A Cr$_{\mathrm{Ti}}$ center in LiNbO3-type O$_3$TiZn (R3c) (1 in 8) was studied in r2SCAN+rVV10, where its net spin magnetization integrated over the cell equals 2 μB and its largest atomic spin magnetic moment equals 1.753 μB.

Within DFT (PBEsol), a Te$_{\mathrm{Br}}$ center in a sheet of Br$_3$Sc (1 in 24) is found to have a net spin magnetization integrated over the cell of 1 μB and a largest atomic spin magnetic moment of 0.543 μB.

Within SCAN+rVV10, a Co$_{\mathrm{Al}}$ center in AlF$_5$H$_2$K$_2$O (Cmcm) (1 in 4) is found to have a net spin magnetization integrated over the cell of 3.999 μB and a largest atomic spin magnetic moment of 3.243 μB.

A Cd$_{\mathrm{Al}}$ center in Al$_2$B$_5$N$_7$ (Cm) (1 in 6) was studied in r2SCAN+rVV10, where its net spin magnetization integrated over the cell equals 1 μB and its largest atomic spin magnetic moment equals 0.163 μB.

Within DFT (PBEsol), C substituting for N (6-fold site) in Ba2VN3 (Cmcm) (1 in 18) is found to have a net spin magnetization integrated over the cell of 1 μB and a largest atomic spin magnetic moment of 0.288 μB.

Within r2SCAN meta-GGA, a neutral V$_{\mathrm{Cd}}$ center in CdMgO$_4$Zn$_2$ (R3m) (32-atom cell) is found to have a net spin magnetization integrated over the cell of 1.985 μB and a largest atomic spin magnetic moment of 0.503 μB.

Pt substituting for Cu in AgCu2PS4 (Pmn21) (1 in 8) was studied in AM05, where its net spin magnetization integrated over the cell equals 0.999 μB and its largest atomic spin magnetic moment equals 0.335 μB.

Within DFT-LDA, a neutral P vacancy (3-fold site) in CaP4 (P21/c) (30-atom cell) is found to have a net spin magnetization integrated over the cell of 0.996 μB and a largest atomic spin magnetic moment of 0.463 μB.

An Ag$_{\mathrm{Cu}}$ center in kapellasite (Cl$_2$Cu$_3$H$_6$O$_6$Zn) (1 in 6) was studied in BEEF-vdW, where its net spin magnetization integrated over the cell equals 5.993 μB and its largest atomic spin magnetic moment equals 0.624 μB.

Within r2SCAN meta-GGA, Mn substituting for Ni in wolframite-type NiMoO4 (P2/c) (1 in 4) (remark: not the ground state) is found to have a net spin magnetization integrated over the cell of 11 μB and a largest atomic spin magnetic moment of 4.086 μB.

Within HSE06 hybrid DFT, an As$_{\mathrm{Se}}$ center (next to 3 Cr and 1 Mn) in AgCr$_4$MnSe$_8$ (I-4m2) (1 in 16) is found to have a net spin magnetization integrated over the cell of 31.02 μB and a largest atomic spin magnetic moment of 4.407 μB.

Within rMGGAC, a Sr$_{\mathrm{Y}}$ center in hexagonal H$_3$O$_3$Y (1 in 4) is found to have a net spin magnetization integrated over the cell of 0.919 μB and a largest atomic spin magnetic moment of 0.088 μB.